When a surface Ru atom (bonded to H, 6 Al and 4 Ru, and to C of the adsorbate; 0.2 Å above the adsorbate-free surface's top heavy atom; one of 2 alike) beside reacted CoCp2 (split into C10H8Co (on Ru) and 2 × H (on Ru)) on bare RuAl (110) substrate (coverage = 1.00/nm2) is calculated with PBEsol ΔSCF on r2SCAN+rVV10 geometries (remark: its lab check passed, but had no case like this; other products may be lower), the core-level Ru 3d5/2 binding-energy shift (relative to the substrate's own line) is 0.41 eV.